Simulation summary

the gas-phase protolysis TaH3Cp2 + CH3CH2OH → TaH2(CH3CH2O)Cp2 + H2; r²SCAN-D4//ωB97X-D3(BJ) (remark: the same calculation in ωB97M-V missed its lab check on activation energies); enthalpy of activation at 298 K (singlet pathway, from separated reactants) 106.5 kJ/mol
reaction Ru(EtCp)(dmpd)* → Ru(dmpd)* + (EtCp)* on Ru(10-15) precovered with 5.9 O per nm², 1.69 nm² cell, dmpd: 2,4-dimethylpentadienyl; optB88-vdW//rev-vdW-DF2 (remark: the same calculation in rev-vdW-DF2 missed its lab check on clean surfaces' barriers; the barrier may be far too high, as the path may not begin at the reactant's lowest pose; the layer rearranges into a higher form than its reference, and a lower one may exist; the search may have missed a lower arrangement of the layer; the clean surface's value is doubtful); transition-state energy relative to that on the clean surface, both referenced to the gas phase 3.13 eV
amorphous indium-gallium oxide (2:1 In:Ga), O atom (bonded to 2 In and 1 Ga; 3.94 Å from the defect) at an O vacancy holding one H (charge +1; as H on metal; the missing O was bonded to 4 In; nearest metals In at 2.1 Å, In at 2.1 Å, In at 2.4 Å, In at 2.5 Å and Ga at 3.4 Å); HSE06 on r²SCAN geometries (remark: such values missed their lab check; a learned potential made the glass); ¹⁷O quadrupole coupling C_Q (eQV_zz/h) 5.50 MHz
(101)-oriented alpha-cristobalite SiO$_{2}$ with 4.9 Q3 Si-OH surface sites per nm², gain peak (mostly the O-H stretch of weakly hydrogen-bonded OH bonded to Si and Sn) in the infrared difference spectrum (after less before, reacting groups only, field normal to the surface, 20 cm-1 line width) of the step Sn-O-H* + HfCl4 → Sn-O-HfCl3* + HCl (earlier: SnCl4 binds at O-H and loses Cl as HCl, then H2O replaces the grafted group's Cl with OH, releasing HCl (three times)), 1.6 nm² surface cell; r²SCAN+rVV10 (remark: such values missed their lab check in r2SCAN+rVV10; the product may have lower forms); vibrational frequency in the harmonic approximation 3501 1/cm